Relaxed structures from a DFT study of interstitial H at the Al core of the 30° Shockley partial in AlAs (F-43m)

They can include metastable forms and reference structures, such as a clean host or a free molecule. Learned potentials proposed many of the starting structures, and made any amorphous part.

The defect in the perfect supercell (Al288As288H, charge -3), relaxed in r2SCAN:
577
Lattice="20.8685 -19.675 0 20.8685 19.675 0 0 0 16.0646" pbc="T T T"
Al 23.186 -16.39 -0.001
As 23.187 -13.93 0.001
Al 18.548 -13.112 -0.001
Al 25.507 -13.11 0.002
As 18.548 -10.652 0
As 25.51 -10.651 0.002
Al 20.868 -9.834 0.002
As 13.909 -7.374 -0.001
As 20.869 -7.375 0.002
Al 16.229 -6.556 0.001
Al 23.19 -6.556 0.003
As 9.27 -4.096 -0.002
As 16.228 -4.097 0.002
As 23.186 -4.096 0.003
As 30.138 -4.105 0.007
As 37.099 -4.028 0.021
Al 11.589 -3.277 0.001
Al 18.548 -3.278 0.003
Al 25.508 -3.279 0.002
Al 32.448 -3.266 0.014
As 11.589 -0.819 0.001
As 18.547 -0.819 0.002
As 25.505 -0.817 0.002
As 32.459 -0.805 0.008
Al 6.948 0 0
Al 13.908 0 0.002
Al 20.866 0.002 0.002
Al 27.825 0.002 0.001
As 6.947 2.457 0.001
As 13.908 2.458 0.003
As 20.865 2.462 0.001
As 27.822 2.463 -0.001
Al 9.265 3.274 0.002
Al 16.228 3.279 0.003
Al 23.183 3.283 -0.001
As 9.261 5.729 0.004
As 16.227 5.735 0.004
Al 11.577 6.546 0.004
Al 18.543 6.564 0.002
As 11.561 8.992 0.001
As 18.54 9.018 0.004
Al 13.887 9.761 0.04
As 20.86 12.301 0.002
Al 18.549 16.405 0.006
As 13.819 12.171 0.155
As 17.292 12.365 1.837
Al 19.704 -16.392 2.006
As 19.707 -13.931 2.007
As 26.66 -13.935 2.011
Al 15.068 -13.112 2.006
Al 22.026 -13.112 2.009
As 15.069 -10.652 2.007
As 22.028 -10.653 2.009
As 28.977 -10.656 2.013
Al 10.429 -9.833 2.005
Al 17.388 -9.834 2.009
Al 24.348 -9.834 2.009
Al 31.298 -9.836 2.013
As 10.43 -7.374 2.005
As 17.389 -7.375 2.009
As 24.353 -7.374 2.009
As 31.262 -7.378 2.025
Al 12.749 -6.555 2.008
Al 19.708 -6.557 2.01
Al 26.678 -6.558 2.002
As 5.79 -4.096 2.004
As 12.749 -4.097 2.008
As 19.707 -4.097 2.011
As 26.663 -4.097 2.013
As 33.614 -4.105 2.014
Al 8.108 -3.277 2.006
Al 15.068 -3.278 2.01
Al 22.026 -3.277 2.011
Al 28.983 -3.282 2.01
Al 35.931 -3.266 2.022
As 1.153 -0.819 2.005
As 8.11 -0.818 2.008
As 15.068 -0.819 2.01
As 22.026 -0.818 2.01
As 28.982 -0.818 2.01
As 35.929 -0.805 2.01
Al 3.47 0.001 2.006
Al 10.428 0.001 2.009
Al 17.387 0 2.011
Al 24.345 0.002 2.009
Al 31.299 0.009 2.011
Al 38.251 0.003 2.004
As 3.473 2.461 2.008
As 10.429 2.459 2.01
As 17.387 2.458 2.01
As 24.343 2.462 2.007
As 31.298 2.469 2.009
As 38.255 2.465 2.005
Al 5.791 3.281 2.01
Al 12.748 3.28 2.013
Al 19.704 3.282 2.009
Al 26.661 3.283 2.007
Al 33.618 3.286 2.005
As 12.749 5.735 2.012
As 19.704 5.739 2.007
As 26.661 5.742 2.004
As 33.618 5.746 2.005
Al 15.074 6.546 2.021
Al 8.11 6.561 2.012
Al 22.02 6.565 2.005
Al 28.979 6.563 2.005
As 15.084 8.991 2.032
As 22.019 9.022 2.001
As 28.979 9.022 2.003
Al 24.336 9.841 2.002
Al 17.372 9.918 1.988
As 24.34 12.3 2.002
Al 19.623 13.101 1.985
Al 26.656 13.119 2.004
As 19.704 15.57 2.006
Al 22.015 16.394 2.005
Al 33.574 -6.571 2.083
Al 16.248 13.1 3.932
As 20.863 -17.213 4.014
Al 23.182 -16.394 4.016
As 16.228 -13.931 4.014
As 23.183 -13.934 4.017
Al 18.547 -13.113 4.016
Al 25.502 -13.115 4.019
As 11.59 -10.652 4.013
As 18.548 -10.653 4.016
As 25.501 -10.656 4.021
Al 13.909 -9.834 4.015
Al 20.868 -9.835 4.017
Al 27.821 -9.837 4.021
As 13.91 -7.374 4.015
As 20.869 -7.376 4.018
As 27.808 -7.377 4.028
Al 9.27 -6.555 4.013
Al 16.229 -6.557 4.017
Al 23.19 -6.557 4.017
Al 30.124 -6.558 4.03
As 9.269 -4.096 4.014
As 16.228 -4.097 4.018
As 23.185 -4.097 4.019
As 30.137 -4.097 4.023
As 37.092 -4.105 4.017
Al 4.629 -3.278 4.013
Al 11.588 -3.278 4.016
Al 18.548 -3.279 4.019
Al 25.505 -3.279 4.02
Al 32.459 -3.28 4.019
As 4.631 -0.818 4.014
As 11.589 -0.819 4.017
As 18.548 -0.82 4.018
As 25.503 -0.818 4.018
As 32.456 -0.816 4.019
As 39.411 -0.818 4.012
Al 6.95 0.002 4.016
Al 13.909 0.001 4.019
Al 20.867 0.001 4.018
Al 27.823 0.001 4.017
Al 34.774 0.009 4.017
Al 41.729 0 4.012
As 6.952 2.461 4.017
As 13.909 2.458 4.02
As 20.865 2.461 4.016
As 27.821 2.462 4.015
As 34.775 2.469 4.016
Al 9.271 3.282 4.019
Al 16.23 3.273 4.022
Al 23.184 3.282 4.015
Al 30.139 3.285 4.016
Al 37.095 3.283 4.013
As 9.271 5.74 4.019
As 16.233 5.728 4.026
As 23.182 5.742 4.012
As 30.138 5.745 4.014
Al 11.591 6.56 4.019
Al 18.542 6.577 4.008
Al 25.501 6.562 4.012
Al 32.458 6.563 4.013
As 11.589 9.018 4.022
As 18.533 9.037 3.99
As 25.5 9.021 4.01
Al 13.91 9.838 4.02
Al 20.852 9.847 4.007
Al 27.818 9.841 4.011
As 20.843 12.305 3.988
As 27.82 12.301 4.011
Al 23.163 13.117 4.002
As 23.18 15.578 4.012
Al 18.538 16.394 4.007
As 13.916 12.297 4.051
Al 19.704 -16.394 6.023
As 19.706 -13.934 6.024
As 26.662 -13.934 6.027
Al 15.068 -13.112 6.023
Al 22.024 -13.114 6.025
As 15.069 -10.653 6.023
As 22.025 -10.655 6.027
As 28.981 -10.654 6.03
Al 10.429 -9.832 6.021
Al 17.388 -9.835 6.024
Al 24.344 -9.835 6.029
Al 31.301 -9.832 6.03
As 10.43 -7.373 6.021
As 17.39 -7.375 6.025
As 24.339 -7.376 6.031
As 31.297 -7.374 6.033
Al 12.749 -6.555 6.023
Al 19.71 -6.557 6.027
Al 26.657 -6.556 6.035
Al 33.621 -6.559 6.041
As 5.791 -4.096 6.021
As 12.749 -4.096 6.024
As 19.707 -4.098 6.027
As 26.661 -4.096 6.03
As 33.615 -4.097 6.031
Al 8.109 -3.277 6.022
Al 15.068 -3.277 6.026
Al 22.026 -3.278 6.028
Al 28.982 -3.277 6.031
Al 35.937 -3.283 6.022
As 1.153 -0.818 6.021
As 8.111 -0.817 6.024
As 15.069 -0.819 6.027
As 22.026 -0.819 6.026
As 28.98 -0.816 6.027
As 35.934 -0.819 6.021
Al 3.471 0.002 6.022
Al 10.429 0.003 6.026
Al 17.388 -0.002 6.027
Al 24.344 0.002 6.026
Al 31.299 0.003 6.027
Al 38.252 0 6.02
As 3.474 2.462 6.024
As 10.43 2.461 6.026
As 17.39 2.454 6.028
As 24.343 2.462 6.023
As 31.298 2.464 6.023
As 38.254 2.462 6.022
Al 5.792 3.282 6.025
Al 12.749 3.281 6.027
Al 19.705 3.286 6.022
Al 26.661 3.283 6.023
Al 33.616 3.286 6.024
As 12.75 5.739 6.028
As 19.703 5.746 6.015
As 26.66 5.742 6.02
As 33.617 5.745 6.022
Al 8.113 6.562 6.028
Al 15.069 6.561 6.028
Al 22.021 6.564 6.019
Al 28.978 6.564 6.021
As 15.071 9.018 6.028
As 22.02 9.023 6.013
As 28.979 9.023 6.019
Al 17.388 9.847 6.009
Al 24.337 9.842 6.017
As 17.378 12.304 5.983
As 24.336 12.301 6.01
Al 19.697 13.114 6.007
Al 26.655 13.12 6.016
As 19.701 15.577 6.017
Al 22.017 16.396 6.019
As 20.864 -17.213 8.03
Al 23.183 -16.393 8.032
As 16.228 -13.932 8.03
As 23.184 -13.934 8.033
Al 18.547 -13.114 8.032
Al 25.504 -13.114 8.036
As 11.589 -10.65 8.029
As 18.547 -10.654 8.033
As 25.505 -10.654 8.037
Al 13.909 -9.834 8.03
Al 20.867 -9.835 8.036
Al 27.826 -9.835 8.04
As 13.909 -7.374 8.031
As 20.868 -7.376 8.037
As 27.821 -7.375 8.039
Al 9.268 -6.555 8.028
Al 16.229 -6.556 8.034
Al 23.188 -6.557 8.042
Al 30.142 -6.559 8.045
As 9.27 -4.096 8.031
As 16.229 -4.097 8.034
As 23.184 -4.097 8.037
As 30.14 -4.097 8.038
As 37.093 -4.098 8.031
Al 4.63 -3.277 8.029
Al 11.589 -3.276 8.033
Al 18.548 -3.279 8.036
Al 25.504 -3.278 8.039
Al 32.462 -3.279 8.042
As 4.633 -0.817 8.03
As 11.589 -0.817 8.033
As 18.548 -0.82 8.036
As 25.503 -0.817 8.035
As 32.458 -0.816 8.034
As 39.412 -0.818 8.029
Al 6.951 0.003 8.032
Al 13.908 0.001 8.034
Al 20.867 0.002 8.034
Al 27.823 0.003 8.036
Al 34.778 0.001 8.031
Al 41.73 0.001 8.03
As 6.952 2.463 8.033
As 13.909 2.46 8.035
As 20.865 2.462 8.03
As 27.82 2.463 8.031
As 34.776 2.463 8.03
Al 9.271 3.283 8.035
Al 16.229 3.278 8.034
Al 23.184 3.283 8.031
Al 30.138 3.285 8.03
Al 37.096 3.282 8.031
As 9.273 5.742 8.036
As 16.23 5.734 8.032
As 23.182 5.742 8.027
As 30.138 5.745 8.029
Al 11.593 6.563 8.037
Al 18.547 6.563 8.026
Al 25.5 6.562 8.028
Al 32.457 6.565 8.029
As 11.592 9.021 8.038
As 18.545 9.021 8.021
As 25.499 9.022 8.025
Al 13.913 9.838 8.037
Al 20.863 9.841 8.023
Al 27.818 9.842 8.027
As 13.913 12.298 8.039
As 20.867 12.3 8.015
As 27.818 12.302 8.025
Al 16.235 13.114 8.007
Al 23.182 13.119 8.021
As 23.181 15.579 8.027
Al 18.543 16.394 8.027
Al 19.705 -16.393 10.039
As 19.707 -13.932 10.04
As 26.664 -13.933 10.043
Al 15.068 -13.111 10.038
Al 22.026 -13.113 10.042
As 15.069 -10.652 10.039
As 22.028 -10.653 10.043
As 28.985 -10.652 10.048
Al 10.428 -9.832 10.037
Al 17.388 -9.834 10.041
Al 24.348 -9.833 10.046
As 10.429 -7.373 10.037
As 17.388 -7.375 10.042
As 24.353 -7.374 10.049
Al 12.748 -6.555 10.039
Al 19.707 -6.556 10.044
Al 33.614 -6.563 10.043
As 5.791 -4.095 10.037
As 12.749 -4.096 10.04
As 19.707 -4.097 10.044
As 26.663 -4.097 10.045
As 33.618 -4.099 10.049
Al 8.109 -3.275 10.039
Al 15.068 -3.278 10.042
Al 22.026 -3.276 10.045
Al 28.984 -3.281 10.05
Al 35.94 -3.281 10.046
As 1.155 -0.816 10.037
As 8.111 -0.816 10.04
As 15.068 -0.819 10.042
As 22.025 -0.817 10.043
As 28.981 -0.818 10.042
As 35.934 -0.817 10.038
Al 3.472 0.003 10.038
Al 10.429 0.003 10.041
Al 17.387 0.001 10.043
Al 24.344 0.003 10.043
Al 31.298 0.009 10.04
Al 38.253 0.001 10.04
As 3.475 2.463 10.04
As 10.43 2.462 10.043
As 17.388 2.459 10.043
As 24.343 2.463 10.04
As 31.298 2.469 10.037
As 38.255 2.463 10.038
Al 5.793 3.283 10.042
Al 12.749 3.283 10.044
Al 19.706 3.28 10.038
Al 26.661 3.284 10.04
Al 33.617 3.288 10.037
As 12.75 5.741 10.046
As 19.706 5.737 10.034
As 26.66 5.743 10.037
As 33.617 5.747 10.036
Al 8.114 6.565 10.045
Al 15.072 6.555 10.04
Al 22.022 6.563 10.036
Al 28.978 6.564 10.037
As 15.076 9.009 10.039
As 22.022 9.021 10.033
As 28.978 9.023 10.036
Al 10.438 9.844 10.05
Al 17.389 9.85 10.03
Al 24.339 9.842 10.034
As 17.393 12.306 10.013
As 24.343 12.301 10.03
Al 19.705 13.116 10.024
Al 26.659 13.12 10.034
As 19.704 15.578 10.036
Al 22.02 16.398 10.036
As 31.294 -7.373 10.053
Al 26.678 -6.557 10.057
Al 20.862 -19.673 12.046
As 20.866 -17.211 12.047
Al 23.184 -16.391 12.048
As 16.229 -13.929 12.046
As 23.187 -13.932 12.049
Al 18.548 -13.111 12.048
As 11.589 -10.652 12.045
As 18.549 -10.652 12.048
Al 13.909 -9.833 12.047
As 13.908 -7.374 12.047
Al 9.269 -6.555 12.046
Al 16.228 -6.556 12.049
As 9.269 -4.096 12.047
As 37.094 -4.099 12.048
Al 4.63 -3.276 12.046
Al 11.588 -3.278 12.048
As 4.632 -0.816 12.047
As 11.589 -0.819 12.049
As 32.459 -0.807 12.044
As 39.415 -0.816 12.046
Al 6.95 0.003 12.048
Al 34.78 0.011 12.049
As 6.952 2.462 12.05
As 20.864 2.462 12.049
As 27.821 2.463 12.047
As 34.776 2.472 12.042
Al 23.183 3.283 12.048
Al 30.141 3.284 12.047
Al 37.096 3.285 12.046
As 23.182 5.742 12.045
As 30.139 5.745 12.045
Al 18.547 6.557 12.042
Al 25.5 6.563 12.045
Al 32.458 6.563 12.045
As 18.545 9.011 12.035
As 25.5 9.022 12.043
Al 13.908 9.821 12.046
Al 20.86 9.841 12.042
Al 27.818 9.841 12.044
As 13.927 12.26 11.998
As 20.869 12.301 12.034
As 27.819 12.301 12.044
Al 16.226 13.106 12.043
Al 23.183 13.118 12.039
As 23.181 15.579 12.045
Al 18.537 16.395 12.045
Al 25.507 -13.11 12.052
As 25.51 -10.651 12.053
Al 20.868 -9.834 12.051
Al 27.832 -9.828 12.061
As 20.869 -7.375 12.052
As 27.851 -7.37 12.061
Al 23.19 -6.556 12.054
Al 30.195 -6.574 12.114
As 16.228 -4.097 12.05
As 23.187 -4.096 12.052
As 30.139 -4.105 12.052
Al 18.548 -3.278 12.052
Al 25.508 -3.278 12.055
Al 32.449 -3.269 12.052
As 18.547 -0.819 12.051
As 25.504 -0.817 12.051
Al 13.909 0.001 12.051
Al 20.866 0.002 12.051
Al 27.825 0.002 12.051
As 13.908 2.459 12.051
Al 9.271 3.283 12.052
Al 16.227 3.279 12.051
As 9.271 5.74 12.053
As 16.227 5.736 12.052
Al 11.589 6.564 12.055
As 11.586 9.018 12.061
As 35.942 -0.805 14.045
As 17.425 12.261 14.006
Al 19.708 -16.387 14.055
As 19.709 -13.928 14.055
As 26.669 -13.927 14.059
Al 15.068 -13.111 14.055
Al 22.027 -13.111 14.057
As 15.069 -10.652 14.055
As 22.029 -10.652 14.059
As 29.007 -10.637 14.061
Al 10.429 -9.833 14.054
Al 17.388 -9.834 14.056
Al 24.348 -9.832 14.06
Al 31.321 -9.757 14.064
As 10.429 -7.374 14.054
As 17.389 -7.374 14.057
As 24.352 -7.373 14.061
As 31.487 -7.309 14.061
Al 12.748 -6.555 14.055
Al 19.708 -6.556 14.06
Al 26.677 -6.56 14.062
Al 34.038 -6.445 14.122
As 5.79 -4.096 14.053
As 12.749 -4.096 14.056
As 19.708 -4.097 14.059
As 26.668 -4.097 14.061
As 33.597 -4.028 14.067
Al 8.108 -3.277 14.055
Al 15.068 -3.277 14.059
Al 22.027 -3.277 14.06
Al 28.991 -3.279 14.062
Al 35.93 -3.28 14.067
As 1.154 -0.816 14.054
As 8.11 -0.818 14.056
As 15.068 -0.819 14.059
As 22.026 -0.817 14.059
As 28.983 -0.817 14.058
Al 3.471 0.004 14.055
Al 10.429 0.001 14.058
Al 17.387 0 14.059
Al 24.345 0.003 14.059
Al 31.302 0.004 14.058
Al 38.252 0.011 14.052
As 3.476 2.465 14.056
As 10.429 2.459 14.059
As 17.387 2.458 14.059
As 24.343 2.463 14.056
As 31.3 2.466 14.055
As 38.259 2.472 14.053
Al 5.795 3.287 14.057
Al 12.748 3.279 14.059
Al 19.704 3.284 14.058
Al 26.662 3.283 14.055
Al 33.618 3.286 14.053
As 12.748 5.735 14.061
As 19.702 5.741 14.055
As 26.66 5.743 14.053
As 33.618 5.746 14.053
Al 8.12 6.577 14.06
Al 15.066 6.561 14.061
Al 22.02 6.563 14.053
Al 28.978 6.563 14.053
As 15.063 9.015 14.067
As 22.02 9.021 14.051
As 28.979 9.023 14.052
Al 17.39 9.823 14.051
Al 24.337 9.842 14.051
As 24.339 12.301 14.051
Al 19.712 13.112 14.051
Al 26.657 13.119 14.052
As 19.698 15.576 14.054
Al 22.014 16.396 14.053
H 14.944 13.77 14.273
Al 15.962 13.231 15.727
Al 30.196 -6.574 16.013
Al 20.864 -19.667 16.062
As 20.868 -17.207 16.062
As 16.229 -13.929 16.062
As 11.589 -10.652 16.061
Al 13.909 -9.834 16.063
Al 27.832 -9.827 16.062
As 27.851 -7.37 16.062
Al 9.269 -6.556 16.062
Al 4.627 -3.279 16.061
As 4.63 -0.819 16.063
As 39.418 -0.807 16.059
Al 34.782 0.005 16.053
As 34.777 2.468 16.062
Al 30.14 3.284 16.063
Al 37.097 3.285 16.062
As 23.181 5.742 16.061
As 30.139 5.744 16.061
Al 25.5 6.562 16.061
Al 32.458 6.564 16.062
As 25.499 9.021 16.059
Al 20.854 9.844 16.057
Al 27.818 9.841 16.06
As 27.819 12.301 16.06
Al 23.173 13.117 16.061
As 23.179 15.578 16.06
